Computed values

formula	symmetry	system	method	remark	result
Sr2AlNbO6 (strontium aluminum niobium oxide)	P4/mmm, No. 123	-	PBE	doubtful	electron effective mass 0.43 m₀
Ba2PdO3 (barium palladium oxide)	Immm, No. 71	ε_biax = +3% in the (001) plane, all other strains zero	PBEsol	-	N(E) within ~0.2 eV of E_F 0.192 states/eV per atom; total energy per atom referenced to zero strain 20.16 meV atom⁻¹; average of the two in-plane principal stresses (tension taken as positive) 5.890 GPa
ZrTa7Si8 (zirconium tantalum silicide)	Pmmm, No. 47	-	PBEsol	-	ΔE_f -0.3 eV per atom
MoSeTe	P-6m2, No. 187	-	LDA	doubtful	hole eff. mass (directional harmonic avg.) 1.000 m₀
CsCdF3	Pm-3m	on the lattice of CsMgF3	HSE03	-	calculated energy band gap 5.5 eV
TaMoS2Te2	P3m1, No. 156	(0001) biaxial strain, ε = +1.6%	PBE+D3(BJ)	-	perpendicular strain ε_⊥ along the (0001) normal -0.499 %
ordered BiAsSe0.5TeS1.5	-	ultrathin sheet, cell parameters taken from Bi2Sb2SeTe2S3	PBE	doubtful	electron affinity 5.2 eV
ordered Mg0.5Hg0.5Se0.5Te0.5	Pmm2, No. 25	-	PBE0	-	calculated energy band gap 1.7 eV
ordered Hg0.5Mg0.5S	P3m1, No. 156	-	PBEsol	-	lowest optical-branch frequency at the BZ center (negative for an imaginary mode) 44.99 cm-1
antiperovskite Mn3ZnC	Pm-3m, No. 221	-	PBE	doubtful	N(E) within ~0.2 eV of E_F 0.589 states/eV per atom; spin polarisation in the vicinity of the Fermi level -45.24 %
ordered MgSn0.25Ge0.25Si0.5N2	P1, No. 1	+1.5% [100] uniaxial strain	PBE	-	longest Sn–X distance (X = first-shell neighbor) 2.087 Å; avg. transverse strain ε_T -0.324 %
LiCuH2 (lithium copper hydride)	P4/mmm, No. 123	-	PET-MAD-S 1.6 (machine-learned potential)	-	Hill shear modulus 48.03 GPa; Young's modulus E in the Hill approximation 120.2 GPa; C11 151.6 GPa; C12 40.60 GPa; C13 55.16 GPa; C33 122.4 GPa